{"formula": "Ni4Zn2AlGe(112)", "sg": "Pmmm", "case": "non-spin-polarized", "xc": "r²SCAN", "specific surface energy [J/m²]": 1.4}
{"formula": "LuCuThS4(110)", "sg": "P4122", "case": "a different cut", "xc": "r²SCAN", "specific surface energy [J/m²]": 0.6}
{"formula": "gallium(III) sulfide(001)", "sg": "I41/amd", "case": "a different cut", "xc": "r²SCAN", "specific surface energy [J/m²]": 0.3}
{"formula": "TlPd2O4", "sg": "I41/a", "case": "(121) surface", "xc": "r²SCAN", "specific surface energy [J/m²]": 1.3}
{"formula": "MgBe7Si8P16(101)", "sg": "P-4", "xc": "r²SCAN", "remark": "may be polar", "specific surface energy [J/m²]": 1.4}
{"formula": "lead bromide(120)", "sg": "Pca21", "xc": "r²SCAN+rVV10", "specific surface energy [J/m²]": 0.3}
{"formula": "Ni6RuZn(001)", "sg": "P4/mmm", "xc": "r²SCAN", "specific surface energy [J/m²]": 2.2}
{"formula": "BeSiAs2(211)", "sg": "P-4m2", "xc": "r²SCAN", "specific surface energy [J/m²]": 1.1}
{"formula": "Ag2PbMgS4(100)", "sg": "I-4", "xc": "r²SCAN+rVV10", "remark": "may be polar", "specific surface energy [J/m²]": 0.6}
{"formula": "Sn2TeSe(11-20)", "sg": "R3m", "xc": "r²SCAN+rVV10", "specific surface energy [J/m²]": 0.4}
{"formula": "Li2MgZnP2", "sg": "I-42d", "case": "(111) surface", "xc": "r²SCAN", "specific surface energy [J/m²]": 0.7}
{"formula": "cobalt(II) selenide(10-11)", "sg": "R3m", "case": "non-spin-polarized", "xc": "GGA-PBEsol", "specific surface energy [J/m²]": 0.8}
{"formula": "Ti3V2Re4Pd(001)", "sg": "P4/mmm", "xc": "r²SCAN", "specific surface energy [J/m²]": 3.1}
{"formula": "CsSc2PaS4", "sg": "R-3m", "case": "(0001) surface", "xc": "GGA-PBEsol", "specific surface energy [J/m²]": 0.4}
{"formula": "CaGaAlO4(211)", "sg": "Imma", "xc": "r²SCAN", "specific surface energy [J/m²]": 1.0}
{"formula": "ZnInGeAs3(11-1)", "sg": "Cm", "xc": "r²SCAN+rVV10", "specific surface energy [J/m²]": 0.8}